First-principles data

We ran DFT-r2SCAN on Ba3AgIO7 (Cmcm, #63) and found that its E_form is -1.9 eV per atom.

When CaY5Si6Te18 (P1, #1) is calculated with r²SCAN+rVV10, the magnetic moment is 0.0 Bohr magnetons per atom.

When CsB4CN3 (P63/mmc, #194) is calculated with DFT-r2SCAN, the modulus of rigidity is 51 GPa and the Young's modulus of elasticity is 128 GPa.

We ran DFT-r2SCAN on KMnW2O8 (P-1, #2) and found that its maximum atomic magnetic moment μ_max is 3.21 μB, its volume magnetization μ_0M is 0.00 T and its E(lowest non-FM order) − E(FM) is -11 meV per magnetic atom.